DFT results

Compound & Case & Method & Remark & Aluminum partial atomic charge (IAO scheme, ground state) [e] \\
\hline
Al$_{2}$O$_{3}$ on InGaZn$_{4}$O$_{7}$ (both amorphous) & Al atom (bonded to 6 O at 1.83 to 2.03 Å; 2.1 Å into the amorphous Al2O3 from the interface) in a stack & hybrid DFT (HSE06) & one small model of the interface & 1.25 \\
Al2O3 on GaN(0001) & Al atom (bonded to 4 O at 1.69 to 1.84 Å; 2.3 Å from the defect's centre; 1.8 Å into the amorphous Al2O3 from the interface at the Ga face (0001) of GaN) at an O vacancy (charge +2; 0.8 Å into the amorphous Al2O3 from the interface at the Ga face (0001) of GaN) in a stack & hybrid DFT (HSE06) & one small model of the interface; the glass has partly ordered; includes a wider rearrangement of the stack & 1.34 \\
Al$_{2}$O$_{3}$ on SiO$_{2}$ (both amorphous) & Al atom (bonded to 4 O at 1.70 to 1.85 Å; 2.9 Å from the defect's centre; 3.1 Å into the amorphous Al2O3 from the interface) at an O vacancy with added H (charge +3; 1.9 Å into the amorphous Al2O3 from the interface) in a stack & hybrid DFT (HSE06) & one small model of the interface; includes a wider rearrangement of the stack; atoms move off their sites; the passivant doesn't stay bonded at the defect & 1.38 \\
Al$_{2}$O$_{3}$ on InGaZnO$_{4}$ (both amorphous) & Al atom (bonded to 3 O at 1.72 to 1.77 Å and 1 N at 1.87 Å; bonded to the added N; 0.5 Å into the amorphous Al2O3 from the interface) at an O vacancy with added N (charge +1; 0.1 Å into the amorphous InGaZnO4 from the interface) in a stack & hybrid DFT (HSE06) & one small model of the interface; includes a wider rearrangement of the stack & 1.30 \\
Al2O3 on Al0.25Ga0.75N(0001) & Al atom (bonded to 4 N at 1.89 to 1.91 Å; 6.0 Å into the Al0.25Ga0.75N from the interface at the Ga face (0001) of Al0.25Ga0.75N) in a stack & hybrid DFT (HSE06) & one small model of the interface; the glass has partly ordered & 1.08 \\